Task: estimate the r²SCAN result for a MgTiCo₄(1 1 1) slab [F4̄3m] (outermost layer 3 Co, subsurface Ti).
Answer: work function 5.0 eV